Calculated properties

DFT-HSE06 gives a C atom (bonded to 3 Si at 1.77 to 1.78 Å; 2.0 Å from the defect's centre; 5.3 Å into the 4H-SiC from the interface) at a Si vacancy (charge -3; spin moment 1 μB; 5.3 Å into the 4H-SiC from the interface) in a stack of SiO2 on (11-20)-oriented SiC (4H polytype) (remark: one small model of the interface) an intrinsic-atomic-orbital (IAO) charge of C (ground state) of -1.18 e.

HSE06 on r²SCAN geometries predicts that an In atom (bonded to 6 O and 1 H; to 6 O without the defect; 2.23 Å from the defect) at interstitial H (charge -1; as H on metal; nearest metals In at 1.7 Å, In at 2.2 Å, In at 2.6 Å, In at 2.8 Å and In at 2.9 Å) in amorphous In2O3 (a-In2O3) (remark: such values missed their lab check, which had only other elements; a learned potential made the glass; usually not the lowest form at this charge) has a quadrupole coupling C_Q of ¹¹⁵In of 239 MHz.

LAK on r²SCAN geometries gives an H atom (neighbours Ga at 1.80 Å (which has 4 O), In at 1.96 Å (5 O), In at 2.10 Å (5 O); nearest O at 2.40 and 2.40 Å) at interstitial H (charge -1; as H on metal; nearest metals Ga at 1.8 Å, In at 2.0 Å, In at 2.1 Å, Ga at 3.0 Å and Ga at 3.6 Å) in amorphous indium gallium oxide with an atomic In:Ga ratio of 1:2 (remark: such values missed their lab check, which had only other elements; a learned potential made the glass; usually not the lowest form at this charge; the sign means little, as η is near 1) a quadrupole coupling C_Q of ²H of 0.047 MHz and a field-gradient asymmetry η of 0.93.

HSE06 ΔSCF on r²SCAN+rVV10 geometries predicts that a C atom (in C3H9Si; bonded to 3 H and Si; one of 3 alike) of reacted SiMe3Cl (split into C3H9Si (on O) and Cl (on La)) on bare hexagonal La2O3(0001) (coverage 0.83 per nm²) (remark: its lab check passed, but had no case like this; other products may be lower; a little less sure, as it converged slowly) has a core-level C 1s binding energy (from the vacuum level of the adsorbate-free surface, calibrated to one measured line) of 289.04 eV.

DD-PBE0 on HSE06 geometries predicts that Pd_Ti in rutile TiO2 (charge -1, spin 1/2, about D2h symmetry, nucleus: O with 2 Ti at 1.86 to 1.87 Å and 1 Pd at 2.11 Å, 2.11 Å from the atom with the most spin, mean of 2 alike) has an isotropic ¹⁷O hyperfine coupling a of -87.4 MHz, an axial ¹⁷O hyperfine coupling b (A∥ = a + 2b) of -9.83 MHz, a quadrupole coupling eQVzz/h of ¹⁷O of -3.42 MHz and a net spin on the atom (in its Voronoi cell) of 0.075 electrons.

DFT-r2SCAN predicts that Mg on B's site in h-BN in P63/mmc (net spin 2 μB at charge +1 and 1 μB at charge 0) (remark: it has rearranged away from the named sites) has a mass-weighted displacement ΔQ between the charge states (+1/0) of 2.00 amu^½ Å and a largest displacement of an atom between the charge states (+1/0) of 0.30 Å.

rev-vdW-DF2 gives the band of the bend of OH bonded to two Hf (the 2nd highest in wavenumber of 4 such; one mode per cell) at the reacting site before the step O-H* + O-MoO2Cl* → (O)2MoO2* + HCl (earlier: MoO2Cl2 binds at O-H and loses Cl as HCl) on hydroxylated m-HfO2(-111) surface (OH coverage: 2.3 nm⁻² terminal, 2.3 nm⁻² bridging) (lateral cell size 1.3 nm²) (remark: not checked against measurements; other bonds also changed, which the equation doesn't show) an infrared intensity (per cell, field normal to the surface) of 3.2 km/mol.

RPBE//r²SCAN+rVV10 predicts that the reaction HCl(g) → HCl(surface, split or whole) on H-terminated Si(111) (one H per top Si atom) with 5.2 HCl per nm² adsorbed (lateral cell area of 1.15 nm²) (remark: r2SCAN+rVV10 missed its lab check on metals; a rebuilt layer, which a real surface needn't reach) has a mean reaction energy (from 3.5 per nm² up to this coverage) of -0.45 eV.